First-principles data

Ti2W2Pt2C3 (P-3m1) by r2SCAN → volume 12.1 Å³ per atom